{"formula": "S at the Σ11 (113)[1-10] symmetric tilt grain boundary in bcc Mo", "case": "interstitial, 1.01 solute atoms per nm²", "xc": "r²SCAN", "nearest-neighbor S-Mo distance (shortest) [Å]": 2.36, "Bader partial charge on the S solute [e]": -1.29, "expansion normal to the boundary relative to the clean boundary [Å]": 0.09}